Simulation summary

Q: What does r²SCAN give for an O atom (neighbours Ga at 1.84 Å (which has 5 O), Ga at 1.84 Å (4 O), Ga at 2.07 Å (4 O); 2.46 Å from the defect) at an O vacancy holding one H (charge -1; as H on metal; the missing O was bonded to 3 Ga; nearest metals Ga at 1.5 Å, Ga at 1.7 Å, Ga at 1.9 Å, Ga at 3.3 Å and Ga at 3.5 Å) in a-GaZnO (Ga:Zn = 5:1) (remark: such values missed their lab check; a learned potential made the glass; metals trap two of the electrons, and in HSE06 such forms are almost never as stable as charge +1)?
A: The quadrupole coupling C_Q of ¹⁷O is 5.30 MHz and the field-gradient asymmetry η is 0.76.

Q: What does r²SCAN give for an O atom (bonded to 1 Ga and 3 Zn; 2.84 Å from the defect) at an O vacancy (charge +2; the missing O was bonded to 2 In and 1 Zn; nearest metals In at 2.3 Å, In at 2.4 Å, Zn at 2.8 Å, In at 2.8 Å and In at 3.1 Å) in amorphous In-Ga-Zn-O (In:Ga:Zn = 2:1:2) (remark: not checked against measurements; a learned potential made the glass; without the cell's charged background, about 0.2 eV higher per unit of positive charge; with the core hole its sign may differ)?
A: The initial-state O 1s binding-energy shift (relative to its element's mean in the defect-free film) is 0.32 eV and the initial-state O 1s binding-energy shift (relative to the same atom without the defect) is 0.15 eV.

Q: What does r2SCAN+rVV10//rev-vdW-DF2 give for cyclo[C(CH2CH3)(SiCl3)CHCHCHCH](ad) → C2H5C5H4(ad) + SiCl3(ad) on NiSi2(111) (Si-terminated) (remark: the same calculation in rev-vdW-DF2 missed its lab check)?
A: The activation barrier from the adsorbed reactant is 1.70 eV and the energy of the transition state relative to the gas-phase reactant is 0.63 eV.

Q: What does r2SCAN+rVV10//rev-vdW-DF2 give for the CHCHC* → CHC* + CH* reaction on silicon-terminated IrSi(011) (axes b < a < c) (remark: not checked against measurements)?
A: The reaction energy (each species adsorbed separately) is 0.96 eV.

Q: What does r2SCAN+rVV10 give for a vacuum-separated ZrO2 (011) slab containing 8 cation planes and constructed from the non-centrosymmetric orthorhombic structure (space group Pca2_1) (polarization along c, per 38 Å² cell: 1 H2O on each side, 1 H⁺ removed from the positive side and added to the negative side) (remark: not checked against measurements)?
A: The effective coordination number in cation layer 7 (counted from the polarization's positive face) is 6.7 and the effective coordination number in cation layer 8 (counted from the polarization's positive face) is 5.8.

Task: estimate the LAK with a full core hole on r2SCAN geometries result for an O atom (neighbours Zn at 1.87 Å (which has 3 O), Zn at 2.00 Å (5 O), Zn at 2.01 Å (4 O), In at 2.26 Å (6 O); 3.16 Å from the defect) at an O vacancy (charge 0; the missing O was bonded to 1 In and 3 Zn; nearest metals Zn at 1.7 Å, Zn at 1.8 Å, In at 2.0 Å, Zn at 2.4 Å and In at 3.3 Å) in a-InZnO (In:Zn = 1:3) (broadening width 1 eV, energies corrected to reproduce the experimental peak in ZnO) (remark: such values missed their lab check; a learned potential made the glass).
Answer: onset of the O K-edge absorption (where the cross-section reaches 0.25 Mb) 531.57 eV, centroid of the O K-edge absorption (over 528 to 548 eV) 538.66 eV, peak energy of the O K-edge absorption (1st of 3 peaks) 533.9 eV, peak energy of the O K-edge absorption (2nd of 3 peaks) 536.6 eV and peak energy of the O K-edge absorption (3rd of 3 peaks) 539.8 eV

Q: What does HSE06 + Boltzmann transport with a constant relaxation time give for BaAl2 intermetallic (#227) (r2SCAN lattice parameters and atomic positions) (remark: the same calculation in r2SCAN missed its lab check on Hall coefficients for a constant mean free path; the mean Hall coefficient's sign depends on the scattering that is assumed)?
A: The ordinary weak-field Hall coefficient at 295 K (negative if electron-like) is -0.163 ×10⁻¹⁰ m³/C.

Task: estimate the transition-state theory on r2SCAN+rVV10 result for the reaction [C2H3O2]* + Mo(NtBu)2(NMe2)2 → NMe2* + [C2H3O2]Mo(NtBu)2(NMe2)* (Mo(NtBu)2(NMe2)2 = bis(tert-butylimido)bis(dimethylamido)molybdenum) at a full inhibitor layer of acetic acid (bound by AcOH → C2H3O2* + ½ H2; 7.4 per nm²) on clean W(110) (surface cell area 1.48 nm², p = 10 Pa) (remark: not checked against measurements; from a constrained structure, not a true saddle; with estimated vibrations).
Answer: log10 of the prefactor of the reaction from the adsorbed state in s⁻¹ (250 °C) 9.3 and log10 of the rate constant of the reaction from the adsorbed state in s⁻¹ (250 °C) -59.5

Q: What does HSE06 give for an interstitial O2 molecule in amorphous In-Ga-Zn oxide (In:Ga:Zn = 3:2:1) (at a void-edge site hosting molecular O2 (S = 1) at q = 0, one O coordinated to In at 2.39 Å and the other to no metal) (remark: a learned potential made the glass; not checked against measurements, and a related check on crystals missed; one site in one model)?
A: The transition level below conduction band (0/-2) is 0.79 eV, the transition level below conduction band (0/-1) is 0.92 eV and the transition level below conduction band (-1/-2) is 0.66 eV.

Task: estimate the r2SCAN-D4//ωB97X-D3(BJ) result for gaseous MoO(Me-amd)2 (name: bis(N,N'-dimethylacetamidinato)oxomolybdenum) (remark: not checked against measurements).
Answer: vertical ionization energy 5.54 eV and adiabatic ionization energy 5.40 eV

Q: What does LDA give for wz-Al0.83Sc0.17N with O impurities on 6.25% of anion lattice sites, compensated by vacancies on 2.08% of cation lattice sites (0 GPa, Al39Sc8N45O3 quasirandom supercell, single configuration)?
A: The static permittivity perpendicular to c (at fixed strain) is 8.74 and the static permittivity along c (at fixed strain) is 12.54.

Q: What does r2SCAN on HSE06 geometries give for copper at a substitutional site in Si (charge -2, spin 1/2, about Cs symmetry, nucleus: Cu with 4 Si at 2.27 to 2.31 Å, part of the defect, 2.31 Å from the atom with the most spin) (remark: transition-metal guests' couplings missed their lab check; the orbital term is left out, and may be large)?
A: The axial ⁶³Cu hyperfine coupling b (A∥ = a + 2b) is 61.4 MHz.

Task: estimate the r²SCAN result for an In atom (bonded to 5 O; to 6 O without the defect; 3.79 Å from the defect) at an O vacancy holding two H (charge +2; as one H on metal and a hydroxyl; the missing O was bonded to 1 In, 1 Ga and 2 Zn; nearest metals Zn at 1.7 Å, Ga at 2.0 Å, Zn at 2.1 Å, In at 3.0 Å and Ga at 3.4 Å) in amorphous In-Ga-Zn-O (In:Ga:Zn = 3:1:2) (remark: not checked against measurements; a learned potential made the glass; includes a lasting rearrangement of the glass; without the cell's charged background, about 0.2 eV higher per unit of positive charge; with the core hole its sign may differ).
Answer: initial-state In 1s binding-energy shift (relative to its element's mean in the defect-free film) 0.46 eV and initial-state In 1s binding-energy shift (relative to the same atom without the defect) -0.04 eV

Q: What does B3LYP-D4/C-PCM give for intermediate 1 for H3PO4-assisted Si-N hydrolysis of Si(NHSiH3)3-NH2 (Si3N4 cluster model) in water (3 further explicit waters, etchant at 1 mol/L, associative path; at this point: adduct)?
A: The Si-N distance (bond to the leaving group) is 2.034 Å, the Si-O distance (new bond) is 1.820 Å and the angle between the new bond and the bond to the leaving group is 177 degrees.

Q: What does RPBE on rescaled r2SCAN geometries give for a free-standing 0.64 nm thick (110) film of IrAl (Pm-3m) (3 atomic layers, with 7.9 H atoms/nm² adsorbed in an ordered layer on the top face) (remark: not checked against measurements)?
A: The adsorption energy per H atom (against ½ H2, negative if bound, without zero-point energy) is -0.50 eV.

Task: estimate the ωB97M-V result for the gas-phase reaction W(OEt)5 → W(OH)(OEt)4 + C2H4.
Answer: magnitude of the transition state's imaginary frequency 1062 cm-1, C-H distance in the transition state (breaking bond) 1.233 Å, O-C distance in the transition state (breaking bond) 2.231 Å and O-H distance in the transition state (forming bond) 1.585 Å

Q: What does RPBE on rescaled rev-vdW-DF2 geometries give for subsurface B interstitial at the Si-terminated TaSi2(10-12) surface (most stable subsurface site at depths of 2.15 to 4.3 Å, 1.0 B per nm²) (remark: the same calculation in rev-vdW-DF2 missed its lab check on pure metals)?
A: The absorption energy (B taken from gaseous BH3 minus 3/2 H2, negative if exothermic) is -0.03 eV and the energy relative to B on the surface is 0.69 eV.

Q: What does r2SCAN+rVV10 give for w-Al0.75Sc0.25N:Ga with Ga at 8.33% of cation sites ((0001) film, equibiaxial strain -1%, one SQS realization, cell contents Al32Sc12Ga4N48)?
A: The effective coordination number of Al is 4.0, the mean bond length of Al is 1.894 Å, the effective coordination number of Ga is 4.0, the mean bond length of Ga is 1.949 Å, the effective coordination number of Sc is 4.0 and the mean bond length of Sc is 2.063 Å.

Q: What does LAK on r2SCAN geometries give for an O atom (bonded to 2 Ga and 1 Zn; 2.84 Å from the defect) at interstitial H (charge +1; as a hydroxyl; nearest metals Zn at 2.4 Å, In at 2.5 Å, Zn at 2.6 Å, In at 2.7 Å and Ga at 3.0 Å) in amorphous In-Ga-Zn-O (In:Ga:Zn = 4:2:3) (remark: such values missed their lab check; a learned potential made the glass)?
A: The quadrupole coupling C_Q of ¹⁷O is 4.91 MHz.

Q: What does DD-PBE0 on HSE06 geometries give for the iron interstitial in 4H-SiC (4H polytype, charge +1, spin 3/2, about C3v symmetry, nucleus: Si with 4 C at 1.86 to 1.88 Å, 3.93 Å from the atom with the most spin, mean of 3 alike)?
A: The net spin on the atom (in its Voronoi cell) is 0.016 electrons.

Task: estimate the r2SCAN+rVV10 result for an In atom (in CH3In; bonded to C, and to 3 Co of the surface) of reacted InMe3 (split into CH3In (on Co) and 2 × CH3 (on Co)) on clean Co(0001) (adsorbate coverage of 1.19 per nm²) (remark: other products may be lower).
Answer: bond length In-C 2.15 Å, shortest bond length In-Co (to the surface) 2.52 Å, longest bond length In-Co (to the surface) 2.73 Å and height above the adsorbate-free surface's top heavy atom 2.2 Å

Q: What does r²SCAN give for O bound to the N vacancy in tantalum nitride TaN (#189) (O at a site neighboring 5 Ta)?
A: The Bader charge of O is -1.36 e and the Bader volume of O is 9.3 Å³.

Q: What does r2SCAN + T-matrix and Boltzmann transport give for the aluminum interstitial in zincblende Ge0.5Si0.5 (ordered approximant, net defect charge +1 e, 1×10²⁶ defects/m³, e-ph scattering omitted) (remark: this method missed its lab check on dopants that give free carriers; the real, disordered material conducts heat much less well)?
A: The mean phonon-defect scattering rate from the force-constant change alone (0.5 THz) is 0.0060 ns⁻¹, the mean phonon-defect scattering rate from the force-constant change alone (1 THz) is 0.091 ns⁻¹, the mean phonon-defect scattering rate from the force-constant change alone (1.5 THz) is 0.52 ns⁻¹, the mean phonon-defect scattering rate from the force-constant change alone (2 THz) is 3.0 ns⁻¹, the mean phonon-defect scattering rate from the force-constant change alone (3 THz) is 39 ns⁻¹ and the mean phonon-defect scattering rate from the force-constant change alone (4 THz) is 43 ns⁻¹.

Task: estimate the scalar-relativistic r2SCAN result for an isolated pair of neutral O and Tc atoms (lowest electronic state found, the interaction energy over the bare nuclei's repulsion) (remark: not checked against measurements; r2SCAN's free Tc atom has a configuration that isn't the lowest in CCSD(T)).
Answer: screening function (1.4 Å apart) -0.000694 and screening function (1.5 Å apart) -0.00130

Q: What does r2SCAN + T-matrix and Boltzmann transport give for interstitial Li in α-Ga2O3 (R-3c) (charge +1, no free-carrier scattering, 1e20 defects/cm³, averaged over directions) (remark: this method missed its lab check on dopants that give free carriers; the defect's scattering is probably a little low)?
A: The lattice thermal conductivity at 300 K (with only the defect's force-constant change, as if it had no mass) is 15.4 W/(m K).

Task: estimate the r2SCAN with a full core hole result for an O atom (neighbours Ga at 1.89 Å (which has 4 O), Zn at 2.04 Å (4 O), In at 2.19 Å (5 O), In at 2.36 Å (6 O)) in amorphous form of InGaZnO4 (pristine, quenched model 1, 1 eV broadening, energies calibrated against the measured ZnO peak) (remark: such values missed their lab check; a learned potential made the glass).
Answer: onset of the O K-edge absorption (where the cross-section reaches 0.25 Mb) 532.11 eV, centroid of the O K-edge absorption (over 528 to 548 eV) 538.32 eV, peak energy of the O K-edge absorption (1st of 4 peaks) 533.9 eV, peak energy of the O K-edge absorption (2nd of 4 peaks) 536.5 eV, peak energy of the O K-edge absorption (3rd of 4 peaks) 538.4 eV and peak energy of the O K-edge absorption (4th of 4 peaks) 544.6 eV

Q: What does LAK on r2SCAN geometries give for an In atom (bonded to 6 O; 3.23 Å from the defect) at interstitial H (charge -1; as H on metal; nearest metals In at 1.8 Å, Zn at 2.3 Å, Zn at 2.7 Å, Zn at 2.9 Å and Zn at 3.0 Å) in a-InZnO (In:Zn = 1:1) (remark: such values missed their lab check, which had only other elements; a learned potential made the glass; usually not the lowest form at this charge; includes a lasting rearrangement of the glass)?
A: The quadrupole coupling C_Q of ¹¹⁵In is 230 MHz.

Task: estimate the one-shot HSE06 on r2SCAN+rVV10 orbitals and geometries result for a t-HfO2 (112) slab in vacuum (P42/nmc, 8 cation layers) (indexing cell 3.6 Å × 3.6 Å × 5.2 Å, H2O uptake of 2 per 36 Å² per side) (remark: not checked against measurements; it may have no barrier to the lower form; sensitive to the arrangement of H; only metastable; the k-mesh can miss a band edge).
Answer: ionisation energy (mean of both faces) 6.54 eV, electron affinity (mean of both faces) 0.77 eV and computed band gap (counting any surface states) 5.77 eV

Task: estimate the RPBE on r2SCAN geometries result for Be substituting for Rh at an intrinsic stacking fault (ISF) on (111) in Rh (#225) (remark: not checked against measurements).
Answer: segregation energy (on the site nearest the fault plane, negative if bound) -0.161 eV

Q: What does harmonic transition-state theory on RPBE//rev-vdW-DF2 give for the reaction TiCl* + H* → Ti* + HCl* on Al-terminated γ-TiAl(110)?
A: The log10 of the forward rate constant in s⁻¹ (200 °C, per site at unit coverages) is -11.8, the log10 of the forward rate constant in s⁻¹ (300 °C, per site at unit coverages) is -7.3, the log10 of the forward rate constant in s⁻¹ (400 °C, per site at unit coverages) is -4.2 and the log10 of the backward rate constant in s⁻¹ (300 °C, per site at unit coverages) is 12.9.

Q: What does DLPNO-CCSD(T)/CBS//B3LYP-D4 plus ωB97M-V/SMD solvation with no outer waters and a literature proton hydration energy give for the dissociation of [BiCl2(H2O)6]⁺ into [BiCl2(OH)(H2O)2], 3 H2O and H⁺ in aqueous solution (remark: the same calculation in ωB97M-V/SMD missed its lab check; the method's mean absolute error on like measurements is 4.4 log units)?
A: The pKa at 25 °C is -3.8.

Task: estimate the PBE0-D3(BJ) result for the gas-phase reaction SiH3(OtBu) → SiH2(OtBu) + H.
Answer: bond dissociation enthalpy at 298 K 364.5 kJ/mol and reaction entropy at 298 K and 1 bar 119 J/(mol K)